* SiOS (No. 24): diffusion Monte Carlo on cohesion (with LDA's fixed nodes) cohesive energy by diffusion Monte Carlo 5.26 eV per atom
* Al2Mg2C2S (No. 166): diffusion Monte Carlo on cohesion (with LDA's fixed nodes) cohesive energy by diffusion Monte Carlo 4.62 eV per atom
* 3C-SiC (No. 216): diffusion Monte Carlo on cohesion (with LDA's fixed nodes) cohesive energy by diffusion Monte Carlo 6.47 eV per atom; vs measured: cohesive energy 6.34 eV per atom (β (cubic))
* Li2KCs2I5 (No. 12): diffusion Monte Carlo on cohesion (with LDA's fixed nodes) cohesive energy by diffusion Monte Carlo 2.94 eV per atom
* Be7Mg5As8 (No. 111): diffusion Monte Carlo on cohesion (with LDA's fixed nodes) cohesive energy by diffusion Monte Carlo 3.09 eV per atom
* Cs26B2P6Te7 (No. 147): diffusion Monte Carlo on cohesion (with LDA's fixed nodes) cohesive energy by diffusion Monte Carlo 2.40 eV per atom
* BrF3 (No. 36): diffusion Monte Carlo on cohesion (with LDA's fixed nodes) cohesive energy by diffusion Monte Carlo 1.76 eV per atom
* TeO2F2 (No. 14): diffusion Monte Carlo on cohesion (with LDA's fixed nodes) cohesive energy by diffusion Monte Carlo 3.12 eV per atom